Computed values

[DFT (PBEsol)] zinc-blende SiGe (space group F-43m), (110) surface, 13.7 Å film, hydrogen-capped: distance between the film's outermost nuclei other than H = 11.70 Å, shortest distance between two atoms other than H = 2.383 Å